formula  space group  case  method  remark  result
Na2WO4  Fd-3m  -  TASK  -  theoretical direct–fundamental bandgap difference (TASK) 0.01 eV
TlHgO  #12  temperature: 300  Boltzmann equation in PET-OMAD, on a structure that the potential relaxed and DFT didn't  -  coherence (tunnelling) conductivity normalised to total κ$_L$ at room temperature (BTE, MLIP force constants) 8.00 %; 4ph share of the total scattering rate of heat-carrying phonons at room temperature (phonon BTE with an ML potential) 15.0 %; phonon mean free path at 50% cumulative lattice thermal conductivity at room temperature (BTE, machine-learning potential) 7.6 nm; a-axis lattice thermal conductivity at room temperature (BTE, machine-learned potential) 1.89 W/mK; κ$_{lat}$ along the b axis at room temperature from the phonon Boltzmann equation with a machine-learned potential 0.99 W/mK; c-axis κ$_{lat}$ at room temperature from Boltzmann transport with a machine-learned force field 1.12 W/mK
Cs$_2$In$_7$Sb  #115  -  r²SCAN, from the Fermi surface  -  directionally averaged Drude plasma energy 3.54 eV
Zr$_2$TaC$_2$  #12  -  r2SCAN  -  electrical resistivity due to phonon scattering at room temperature in the direction of highest conductivity, calculated with r²SCAN 18.36 uOhm cm; resistivity anisotropy ρ$_{max}$/ρ$_{min}$ (r2SCAN) 2.01; ρ$_{ph}$(77 K) from Ziman's formula with r2SCAN 2.53 uOhm cm; temperature coefficient of the phonon-limited resistivity at room temperature in r2SCAN 0.434 % per K; electron transport lifetime τ$_{tr}$ at room temperature (Drude model, r2SCAN) 24.8 fs; ħω_p (r²SCAN) 2.82 eV
TlPaO3  Pm-3m  -  PBEsol  -  formation energy from the elements -2.75 eV atom⁻¹
ZrMo2O8  C2/c  -  r²SCAN, without spin-orbit coupling, over all directions  -  m$_e$* 1.96 m0
Sr$_4$Cu$_2$O$_7$  #14  -  AMSET without the carriers' screening of phonons (r²SCAN's bands fitted to HSE06's, with spin-orbit coupling)  -  n-type carrier mobility at room temperature computed with AMSET 4 cm²/(V s); peak n-type thermoelectric power factor S²σ at room temperature from AMSET 2.4 μW/(cm K²); n-type Seebeck coefficient S (10¹⁹ cm⁻³, 300 K, AMSET) -431 uV/K; ZT at optimal n-type doping (T = 300 K, assumed κ$_L$) 0.07; electron mobility μ$_e$ at room temperature along the second-highest-mobility axis (AMSET) 5 cm²/(V s); electron POP scattering rate at room temperature (undoped crystal) 122.4 per ps
perovskite HoCrO$_3$  -  -  Boltzmann equation in r²SCAN  without scattering by spins  ratio of maximum to minimum directional lattice thermal conductivity at room temperature from the Boltzmann transport equation with the r2SCAN functional 1.12; lattice contribution to the thermal conductivity along the least conducting axis at room temperature, calculated by solving the BTE with the r²SCAN functional 8.65 W/mK; average κ$_L$ at room temperature (BTE, r2SCAN) 9.16 W/mK; r²SCAN κ$_l$,avg at room temperature and grain size d = 20 nm 3.07 W/mK